DFT results

When ScCu₂Zn₂Ga₂ (C2/m) is calculated with DFT (r2SCAN), the unscreened plasma energy of free electrons is 5.20 eV, the least unscreened plasma energy over polarisations is 4.63 eV, the lowest plasmon is 14.13 eV, the plasmonic quality −ε1/ε2 at 633 nm is 0.23, the sunlight absorbed by an opaque piece is 35 % and the daylight through a 10 nm film is 23 %. We ran r²SCAN+rVV10 on Hg₁₁Ga₄P₄Cl₁₆ (C2/m) and found that its mean Bader charge (Hg) is 0.34 e, its mean Bader charge (Ga) is 1.64 e, its mean Bader charge (P) is -0.14 e and its mean Bader charge (Cl) is -0.61 e. We ran r²SCAN+U on Sr₂AlV₁₁O₂₂ (Amm2) and found that its electron mass (along b) is 3.7 m_e and its electron mass (along c) is 32 m_e. We ran DFT (r2SCAN) on Sc₂Ru₅AlSi₂ (P4/mbm) and found that its colour CIELAB (L*) is 73, its colour CIELAB (a*) is -2, its colour CIELAB (b*) is 0.00 and its colour CIELAB (C*) is 2. We ran DFT (r2SCAN) on Ca2Au3 (Immm) (remark: metallic, and in good metals electrons carry most of the heat) and found that its bulk over shear modulus is 2.87, its longitudinal sound speed is 3.23 km/s, its transverse sound speed is 1.57 km/s, its mean sound speed is 1.77 km/s, its Debye temperature is 185 K and its minimum lattice thermal conductivity is 0.44 W/(m K). When Suzuki-type Na₆FeCl₈ is calculated with r²SCAN+U, the calculated least direct gap is 3.30 eV. When BaCu₄Se₄ (I4/m) is calculated with DFT (r2SCAN), the quadrupole coupling size (Cu) is 11.3 MHz, the highest NQR line (Cu) is 5.71 MHz, the field gradient Vzz (Se) is -13.3 ×10²¹ V/m² and the field gradient's asymmetry (Se) is 0.76. We ran DFT (r2SCAN) on Ca₂IrPt₃Si₄ (P-4m2) and found that its reflectance (450 nm) is 52 %, its reflectance (550 nm) is 55 %, its reflectance (633 nm) is 57 % and its reflectance (650 nm) is 59 %. When RbYbBr₃ (Pnma) is calculated with hybrid DFT (HSE06), the calculated band gap is 3.06 eV. We ran r²SCAN+rVV10 on C₃H₁₅Cl₃MnNO₃P (P2₁) and found that its other spins edge below the valence band top is 1.91 eV and its other spins edge above the conduction band bottom is 0.06 eV. When PbHgS₂ (R-3m) is calculated with r²SCAN+rVV10, the electron density of states mass is 1.5 m_e, the effective density of conduction states at 300 K is 4.4e+19 per cm³, the distance to the next conduction band is 1.50 eV, the hole mass is 0.88 m_e, the hole density of states mass is 5.0 m_e and the effective density of valence states at 300 K is 2.8e+20 per cm³. We ran DFT (r2SCAN) on Hf₃TaZn₂ (P4/mmm) and found that its mean interband ε2 from 800 to 2500 nm is 27. We ran DFT (r2SCAN) on Sr₃(BO₃)As (P6₃/mmc) and found that its bulk over shear modulus is 1.46, its longitudinal sound speed is 5.22 km/s, its transverse sound speed is 3.12 km/s, its mean sound speed is 3.45 km/s, its Debye temperature is 381 K and its minimum lattice thermal conductivity is 0.88 W/(m K). When Ga7Al5 (C2/m) is calculated with DFT (r2SCAN), the states at the Fermi level is 0.37 per eV per atom. We ran r²SCAN+rVV10 on U3HfSb5 (P63/mcm) and found that its calculated band gap is 0.00 eV. When β-Gd₂B₄O₉ is calculated with DFT (r2SCAN), the bulk over shear modulus is 1.83, the longitudinal sound speed is 6.84 km/s, the transverse sound speed is 3.85 km/s, the mean sound speed is 4.28 km/s, the Debye temperature is 603 K and the minimum lattice thermal conductivity is 1.8 W/(m K). We ran DFT (r2SCAN) on Zr₂Rh₅In (Pbam) and found that its colour CIELAB (L*) is 80, its colour CIELAB (a*) is 0.00, its colour CIELAB (b*) is -1 and its colour CIELAB (C*) is 1. We ran DFT (r2SCAN) on Hf₄NiIr (I422) and found that its cohesive energy with spin-orbit coupling is 6.38 eV/atom. We ran DFT (r2SCAN) on Ti₅WSn₂ (I4/mmm) and found that its permittivity at 633 nm (ε1) is 7.1 and its permittivity at 633 nm (ε2) is 20. When Tl₃ZrBr₇ (Cm) is calculated with r²SCAN+rVV10, the mean Bader basin volume (Tl) is 32.6 Å³, the mean Bader basin volume (Zr) is 12.8 Å³ and the mean Bader basin volume (Br) is 37.8 Å³. We ran DFT (r2SCAN) on Ni₂Rh (P2₁/m) and found that its resistivity times mean free path along worst axis is 8.69 ×10⁻¹⁶ Ω m² and its spin polarisation of current is 6 %. When Ca2Rh3ZnAs4 (P-4m2) is calculated with DFT (r2SCAN), the nearest neighbours (Rh–As) is 2.44 Å, the nearest neighbours (Zn–As) is 2.56 Å and the nearest neighbours (Ca–As) is 3.23 Å. When Ti2CuN (Cmcm) is calculated with DFT (r2SCAN), the mean Bader basin volume (Ti) is 10.0 Å³, the mean Bader basin volume (Cu) is 17.0 Å³ and the mean Bader basin volume (N) is 11.2 Å³. When CoOF3 (C2/m) is calculated with r²SCAN+U+rVV10 shifted to the HSE06 gap, the onset of direct absorption at 1 per μm is 2.82 eV, the calculated onset above band gap is 0.04 eV, the onset of direct absorption at 10 per μm is 3.00 eV, the direct absorption at 589 nm is 0.00 per μm and the efficiency of an ideal solar cell 0.5 μm thick by direct absorption is 4.3 %.